formula	symmetry	system	theory	remark	result	observed
a-SiO2 with 4.1 surface OH sites per nm²	-	band of the Si-C stretch of CH3 bonded to Si (mixed with the motion of the slab's own bonds; one mode per cell) at the reacting site after the step O-H* + SiMe3Cl → O-SiMe3* + HCl, 1.5 nm² supercell	PBEsol	such values missed their lab check in r2SCAN+rVV10; one small patch, and a learned potential made the glass; the product may have lower forms; less sure, as it couples to atoms that were held	harm. freq. 679 cm^-1	-
the reactant complex of the gas-phase protolysis MoCl4 + HN(CH3)2 → Mo(N(CH3)2)Cl3 + HCl	-	triplet	ωB97M-V//ωB97X-D3(BJ)	not checked against measurements	enthalpy at 298 K with respect to the infinitely separated reactants -123.5 kJ mol⁻¹	-
clean GaN(0001)-2×2 with Ga adatoms	-	neutral Ca atom on Ga's site, 1.05 nm² cell	rev-vdW-DF2//r2SCAN+rVV10	r2SCAN+rVV10 missed its lab check; includes a rearrangement of the surface; the dopant has lost some of that site's bonds; the polar slab has an unscreened field	segregation energy from the fifth atomic layer to an adatom's place (negative if favourable) -0.27 eV	-
single gas-phase pair of neutral Sr and Tc atoms	-	head-on impact, CM-frame energies, lowest electronic state obtained	scalar-relativistic MP2	not checked against measurements; less sure, as one determinant describes the pair poorly	closest-approach distance at 1 eV 2.046 Å; closest-approach distance at 3 eV 1.819 Å	-
gaseous SiCl3CH2CHCH2	-	10 Pa diluted in 100 Pa N2	unimolecular rate theory on ωB97M(2)//PBE0-D3(BJ)	the same calculation in ωB97M-V missed its lab check on main-group rates; faster routes may be missing	decadic logarithm of the maximum total rate coefficient for single-step unimolecular decomposition in s⁻¹ at 100 °C -27.6; decadic logarithm of the maximum total rate coefficient for single-step unimolecular decomposition in s⁻¹ at 200 °C -17.8; decadic logarithm of the maximum total rate coefficient for single-step unimolecular decomposition in s⁻¹ at 300 °C -11.3; decadic logarithm of the maximum total rate coefficient for single-step unimolecular decomposition in s⁻¹ at 400 °C -6.8; temperature at which the upper bound on the total single-step unimolecular decomposition rate constant reaches 0.01 s⁻¹ 555 °C	-
wurtzite GaN	#186	nickel substituting for gallium (Ni(Ga)), charge state 0, 3 unpaired spins, isotropic average	HSE06 (partly with r2SCAN force constants) + T-matrix and Boltzmann transport	the same calculation in r2SCAN missed its lab check; leaves out scattering by the defect's spin or reorientation	defect concentration for a 10% reduction in lattice thermal conductivity at 300 K 1.6e+20 cm⁻³	-
RhCp(CO)2 adsorbed on Al/Rh-terminated RhAl(110)	-	-	detailed balance with unit sticking on r2SCAN+rVV10//rev-vdW-DF2	the same calculation in rev-vdW-DF2 missed its lab check on binding energies	base-10 logarithm of the desorption rate constant in s⁻¹ at 200 °C -12.6; base-10 logarithm of the desorption rate constant in s⁻¹ at 300 °C -7.2; base-10 logarithm of the desorption rate constant in s⁻¹ at 400 °C -3.5	-
CH3NH2 adsorbed on Rh(111)	-	-	detailed balance with unit sticking on optB88-vdW//rev-vdW-DF2	the same calculation in rev-vdW-DF2 missed its lab check on binding energies	base-10 logarithm of the desorption rate constant in s⁻¹ at 200 °C 3.0; base-10 logarithm of the desorption rate constant in s⁻¹ at 300 °C 5.3; base-10 logarithm of the desorption rate constant in s⁻¹ at 400 °C 6.9	-
gas-phase reaction In(NMe2)3 + NH3 → In(NH2)(NMe2)2 + HNMe2	-	-	transition-state theory on ωB97M(2)//PBE0-D3(BJ)	not checked against measurements; the saddle lies below the separated products; the reactants first form a complex; the barrier from the reactants' complex may be much higher	common logarithm of the pseudo-unimolecular rate constant in s⁻¹ at 200 °C with the co-reactant at 100 Pa 4.0; common logarithm of the pseudo-unimolecular rate constant in s⁻¹ at 300 °C with the co-reactant at 100 Pa 3.8; common logarithm of the pseudo-unimolecular rate constant in s⁻¹ at 400 °C with the co-reactant at 100 Pa 3.6	-
c-Si	-	antimony–hydrogen defect pair (Sb(Si)–H(i)), charge 0, C3v symmetry, local vibrational mode: the highest of 2, mainly a stretch of Si-H	r2SCAN	-	harm. freq. 1733 cm^-1; vibrational wavenumber in the harmonic approximation using a cell with 64 sites and a single k point 1701 cm^-1; harmonic vibrational frequency of the deuterated defect (H → D) 1241 cm^-1; ω_harm (²⁸Si → ³⁰Si at one Si 1.56 Å from defect H) 1732 cm^-1	-
gaseous Sb(CF3)	-	name: (trifluoromethyl)antimony	ωB97M-V//ωB97X-D3(BJ)	the singlet is spin-contaminated, so the true gap is probably about twice this	triplet-to-singlet electronic energy change 0.27 eV	-
reaction in which H2O2 in water oxidizes the germanium–silicon bond of the SiGe model cluster Ge(OH)2F-SiH3	-	explicit solvation by 3 extra waters, 1 molar etchant, oxidation in more than one elementary step	ωB97M-V/C-PCM//B3LYP-D4	this method missed its lab check; ωB97M-V's barriers for Ge and SiGe are far above those from measured etch rates	maximum Gibbs energy rise from the reactants or any minimum to a later transition state at 25 °C 97.0 kJ mol⁻¹; decadic logarithm of the Eyring–Polanyi rate per bond in s⁻¹ at 25 °C with etchant at 1 mol dm⁻³ -4.2	-
Al5/W(110)	-	lowest total energy among the structures sampled, no cluster-surface reaction	r2SCAN+rVV10	this method missed its lab check	binding energy per atom relative to isolated adatoms (positive = bound) 0.34 eV; E_(N−1) + E_1 − E_N (adsorbed clusters and isolated adatom) 0.38 eV; energy per atom relative to the bulk metal -0.88 eV; binding energy per atom relative to free atoms (positive = bound) 4.62 eV; energy cost of dividing into two surface-bound clusters with 3 and 2 atoms 0.58 eV	-
slab of Si0.5Ge0.5(100)-(2×1) with each dimer atom's dangling bond saturated by one H and a further 3.3 O atoms adsorbed per nm²	-	removal of one surface atom as SiH(g), surface unit cell of 1.23 nm²	HSE06//r2SCAN+rVV10	not checked against measurements; a rebuilt layer, which a real surface needn't reach; an upper bound; one random arrangement of the alloy	lowest-energy removal cost among the sites examined, any ligands taken off the surface 6.43 eV	-
phosphosilicate glass (PSG) with P:Si = 1:8 (Si32P4O74 model)	-	reaction P-O + HCl → P-Cl + H-O of one molecule with one P-O bond, for one 1.58 Å P–O bond chosen for a low-energy transition state, attacked P bonded to 4 O, leaving O bonded to 1 P and 1 Si with a bond angle of 137°	PBE0-D3(BJ) on r2SCAN+rVV10 geometries	the same calculation in r2SCAN+rVV10 missed its lab check on reaction energies; the glass is a bond-switching model	reaction energy relative to the gas-phase molecule and the pristine glass (negative = exothermic) -0.03 eV	-
the gas-phase oxidative addition Pt(CH3)2(CO) + Si2H6 → Pt(SiH3)2(CH3)2(CO)	-	-	ωB97X-D3(BJ)	a species has a lower, rearranged form; the bond is only partly broken in the product	entropy change of the reaction at 298 K and 1 bar -174.0 J/(mol K); ΔZPE_rxn 10.5 kJ mol⁻¹	-
hydroxylated monoclinic ZrO2 (-111) surface with a bridging OH density of 4.5 nm⁻²	-	inhibitor layer of ethanol (bound by EtOH + OH* → C2H5O* + H2O), 1.33 nm² surface unit cell	HSE06-D3(BJ)//r2SCAN+rVV10	r2SCAN+rVV10 missed its lab check on layers' densities and losses	coverage at saturation, defined by site exhaustion or by further molecules gaining over 0.8 eV less than the first 4.5 molecules per nm²	-
ZnTe	F-43m	intrinsic stacking fault on (111), with 2×10²⁰ free electrons per cm³	r2SCAN	-	dilatation normal to the fault plane 0.021 Å	-
clean Si(001)-(2×1) surface with one P substituted just below the reaction site	-	reaction SiH4(g) → SiH3* + H* (dissociative adsorption) at the two atoms of one dimer (bare Si and bare Si), surface cell area 2.36 nm²	transition-state theory on RPBE//r2SCAN+rVV10	r2SCAN+rVV10 missed its lab check on barriers	base-10 logarithm of the per-site rate (s⁻¹, per free site) of barrier crossing from the gas at 1 Torr and 400 °C -0.7; base-10 logarithm of the per-site rate (s⁻¹, per free site) of barrier crossing from the gas at 1 Torr and 600 °C 0.1; base-10 logarithm of the per-site rate (s⁻¹, per free site) of barrier crossing from the gas at 1 Torr and 800 °C 0.7; base-10 logarithm of the per-site rate (s⁻¹, per free site) of barrier crossing from the gas at 1 Torr and 1000 °C 1.1	-
gaseous GeHBr2	-	name: dibromogermyl radical	PBE0-D3(BJ)//ωB97X-D3(BJ)	not checked against measurements	vertical ionization potential 8.89 eV; adiabatic IP 7.96 eV; VEA 2.19 eV; adiabatic electron affinity (AEA) 3.03 eV; negative-ion vertical detachment energy 3.54 eV	-
amorphous In-Ga-Zn-O (In:Ga:Zn = 4:1:1)	-	H atom (of a hydroxyl; nearest O at 0.972 and 2.37 Å; its O has In at 2.24 Å (which has 6 O), In at 2.25 Å (6 O), In at 2.46 Å (5 O)) at an O vacancy holding two H (charge +2; as one H on metal and a hydroxyl; the missing O was bonded to 4 In; nearest metals In at 2.1 Å, In at 2.2 Å, In at 2.3 Å, In at 2.7 Å and In at 3.6 Å)	HSE06 on r2SCAN geometries	such values missed their lab check, which had only other elements; a learned potential made the glass; includes a lasting rearrangement of the glass	²H quadrupolar coupling constant (C_Q) 0.284 MHz; quadrupole asymmetry parameter η 0.02	-
InGaZnO4 (amorphous)	-	O atom (of a hydroxyl; neighbours Ga at 1.90 Å (which has 4 O), In at 2.17 Å (5 O); H at 0.981 Å; 0.98 Å from the defect) at interstitial H (charge +1; as a hydroxyl; nearest metals Ga at 2.5 Å, Ga at 2.6 Å, In at 2.6 Å, Ga at 2.9 Å and Zn at 3.1 Å)	r2SCAN ΔSCF	a learned potential made the glass; without the cell's charged background, about 0.2 eV higher per unit of positive charge	O 1s chemical shift in binding energy, referenced to the average of all O sites in the defect-free film 1.80 eV	-
Al substituting for Hf paired with an O vacancy at the 180° domain wall on (010) in polar orthorhombic (Pca2₁) HfO2	-	no sign change of the tetragonal X_2⁻ mode, polar layers in register, net charge +1, defect at fractional positions (0, 0, 0) and (-0.25, -0.25, 0.25) of the nonpolar parent, O site with CN = 3, wall area 53 Å² per defect, wall migration by the shift-inside path (O stays in its cation tetrahedron)	LDA on r2SCAN+rVV10 geometries	not checked against measurements	ΔE‡ for motion of the undefected domain wall, same area of wall 0.191 eV	-
amorphous HfO2 with 6.7 OH per nm²	-	HfI4 adsorbed on a full inhibitor layer of aniline (bound by aniline + OH* → C6H6N* + H2O; 4.2 per nm²), 1.19 nm² cell, gas at 10 Pa	transition-state theory on rev-vdW-DF2//r2SCAN+rVV10	not checked against measurements; one patch of a glass that a learned potential made; with estimated vibrations	log10(equilibrium coverage) of the molecularly adsorbed species at 250 °C, as a fraction of sites and with reactions neglected -10.2	-
MoO2ClI → MoO2Cl + I (gas phase)	-	-	B2GP-PLYP-D3(BJ)//ωB97X-D3(BJ)	not checked against measurements	bond dissociation energy (BDE) at 0 K 3.15 eV	-
aqueous conversion of [MoO2(C3H2O4)(OH)(H2O)]⁻ (distorted octahedral, singlet, ligand bound by 2 carboxyl O) to [MoO2(C3H2O4)(OH)]⁻ (trigonal bipyramidal, singlet, ligand bound by 2 carboxyl O)	-	balanced by liquid water; ligand, in any protonation state: malonate	PBE0-D3(BJ)/SMD//B3LYP-D4 with no outer waters	not checked against measurements	standard Gibbs energy difference (products − reactants) at 25 °C -3.2 kJ mol⁻¹	-
cubic Ni1 Si2	#225	(210) slab, outer planes as cut: Si2/Ni/Si2/Ni at depths of 0.0/0.6/1.2/1.8 Å	rev-vdW-DF2	not checked against measurements	electron work function 4.92 eV	Ni1 Si2 (Fm-3m): work function 5.03 eV
gas-phase abstraction WH2Cp2 + H → WHCp2 + H2	-	-	PBE0-D3(BJ)//ωB97X-D3(BJ)	the same calculation in ωB97M-V missed its lab check on activation energies; strong spin-orbit coupling is left out	Δ‡H at 298 K (doublet PES, referenced to separated reactants) -50.0 kJ mol⁻¹	-
amorphous In-Ga-Zn-O (In:Ga:Zn = 2:3:1)	-	O atom (bonded to 1 In, 1 Ga and 2 Zn; 3.74 Å from the defect) at an O vacancy holding two H (charge 0; as two H on metals; the missing O was bonded to 1 In and 2 Ga; nearest metals Ga at 1.8 Å, In at 2.1 Å, Ga at 2.5 Å, Zn at 3.3 Å and Ga at 3.4 Å)	HSE06 on r2SCAN geometries	such values missed their lab check; a learned potential made the glass	C_Q(¹⁷O) 2.64 MHz	-
amorphous Al2O3 surface with OH at an areal density of 7.2 nm⁻²	-	Hf atom (bonded to 4 Br, and to 3 O of the surface) of intact adsorbed HfBr4, surface coverage 0.90 nm⁻²	HSE06 ΔSCF on r2SCAN+rVV10 geometries	its lab check passed, but had no case like this; one small patch, and a learned potential made the glass; the surface is metastable, as it has a lower form; its calibration, in a metal, may not carry over; a bond of the surface opens; less sure for a transition metal in a compound	Hf 4f7/2 core ionization energy (relative to the vacuum level of the surface with no adsorbate, calibrated using one experimental peak) 22.13 eV	-
3-layer stack of MoSi2N4 in AbBcBbA BcCaCcB CbBaBbC stacking	-	atomic planes listed from the bottom, A/B/C for anions and a/b/c for cations	rev-vdW-DF2	not checked against measurements	VBM relative to the vacuum level above -5.429 eV; CBM energy referenced to the top-surface vacuum level -3.831 eV	-
the reaction MoCl5* + Si* → MoCl4* + SiCl* on Si-terminated tetragonal MoSi2(112) precovered with 16.9 Si per nm²	-	1.24 nm² cell	r2SCAN+rVV10//rev-vdW-DF2	the same calculation in rev-vdW-DF2 missed its lab check on clean surfaces' barriers; the surface itself rearranges; the layer rearranges into a lower form than its reference; the layer has a lower arrangement that the search missed	E_a relative to separately adsorbed reactants 0.98 eV	-